First-principles data

LiNdCl₄ (space group I4₁/a) by r2SCAN+rVV10 -> calculated density 3.44 g cm⁻³, decomposition energy (negative if stable) 20 meV per atom
Ba₂IrNbO₆ (space group Fm3̄m) by DFT-r2SCAN -> calculated density 8.16 g cm⁻³, decomposition energy (negative if stable) 10 meV per atom, cohesive energy 6.08 eV per atom
Ni6SiTe2 (space group I4mm) by a learned potential, on slabs that it relaxed and DFT didn't -> Wulff-averaged surface energy from slabs optimized by a machine learning interatomic potential without DFT relaxation 0.93 J/m^2, area fraction of the dominant facet family in the Wulff shape (MLIP-relaxed slabs, no DFT relaxation) 53 %, Wulff shape flatness (MLIP-relaxed slabs, no DFT relaxation) 2.3, equilibrium morphology elongation (slabs optimised with an ML potential, not with DFT) 1, ECS sphericity from MLFF-relaxed slabs without DFT relaxation 0.81
CaIr₂Be₂ (space group I4/mmm) by DFT-r2SCAN -> volume 15 Å³/atom
SrAl₂Si₂C₄ (space group P4/m) by r2SCANh -> E_f -0.2 eV per atom
Ni₂Pt (space group Immm) by DFT-r2SCAN -> E_f -0.1 eV per atom
Mo₃C (space group P4/nmm) by DFT-PBEsol -> incompressibility 306 GPa
Tl₄Ti₃S₁₄ (space group C2/c) by r2SCAN+rVV10 -> calculated density 4.84 g cm⁻³, decomposition energy (negative if stable) -13 meV per atom, cohesive energy 4.01 eV per atom
MoRe₂B (space group Cmcm) by DFT-PBEsol -> incompressibility 365 GPa
MgHgTe₂ (space group P3m1) by r2SCAN+rVV10 -> net magnetization 0.0 μ_B/atom
AlB₃O₆ (space group C2/m) by r2SCAN+rVV10 -> calculated density 2.38 g cm⁻³, decomposition energy (negative if stable) 84 meV per atom, cohesive energy 6.66 eV per atom
Y₆Ni₂₃ (0001) (space group P3m1) by DFT-r2SCAN -> surface energy 1.5 J/m^2
BiCu₂BS₄ (110) (space group I4̄) by DFT-r2SCAN (remark: perhaps lowered by a distortion) -> surface energy 0.2 J/m^2
Bi₂Zr₆O₁₅ (space group P1̄) by DFT-r2SCAN -> incompressibility 123 GPa
MgBe₃Po₂Te₂ (space group P3m1), interstitial hydrogen atom (Hᵢ) by the study of a defect (r2SCAN+rVV10, against HSE06's band edges) -> ΔHf of the defect at EF = E_VBM + Eg/2 in its most favorable growth limit 0.62 eV
ZnBeSe₂ (space group P3m1) by DFT-r2SCAN -> calculated minimum direct band gap 2.86 eV, calculated fundamental gap including spin–orbit effects 2.73 eV
TiFeCoAl (space group F4̄3m), neutral vacant cobalt site (Va(Co)), Co-rich by DFT-r2SCAN -> ΔEf 2.9 eV
Fe₃Al₃Si₂ (space group Pnna) by DFT-r2SCAN -> E_f -0.2 eV per atom
In₂AlI₅ (001) (space group C2/m) by DFT-r2SCAN -> surface energy 0.1 J/m^2
Al₂Ge₅O₁₃ (space group C2/c) by G0W0 with spin-orbit coupling -> calculated band-gap energy 5.8 eV
TaTe2 (space group P-3), no spin by r2SCAN+rVV10 -> E_f -0.4 eV per atom
CdInBr₃ (space group Cmcm) by DFT-HSE06 -> calculated band-gap energy 3.2 eV
Sr₁₆W₇SeO₄₀ (space group Pm) by r2SCANh -> calculated band-gap energy 4.1 eV
Na3LiWO5 (space group P-1) by DFT-r2SCAN -> E_f -2.2 eV per atom
Ru₂NbAl (space group Fm3̄m) by DFT-r2SCAN -> shear modulus G 135 GPa, elastic modulus 342 GPa
Hf₂Co₃Be (space group R3̄m) by DFT-r2SCAN (remark: the magnetic order is undecided) -> net magnetization 0.5 μ_B/atom
FrLaF4 (space group Pnma) by DFT-r2SCAN -> E_f -3.9 eV per atom
Mg8TiHg7 (space group P4mm), (108) surface by DFT-r2SCAN (remark: on the second side of (108), with the saddle 0.05 eV below the gas) -> energy barrier for dissociating gaseous H₂ on the surface (r²SCAN) 0 eV
SnV₂Br₆ (space group P312) by r2SCAN+rVV10 -> calculated density 4.49 g cm⁻³, decomposition energy (negative if stable) 58 meV per atom, cohesive energy 3.54 eV per atom
Y7Ga16Sb (space group Cm), (111) surface, another cut by DFT-r2SCAN -> surface energy 0.9 J/m^2
Ge₃F₈ (101) (space group P2₁/c) by r2SCAN+rVV10 -> ionisation energy 7.7 eV
HgMo2Te4 (space group P-3m1) by r2SCAN+rVV10 -> E_f -0.3 eV per atom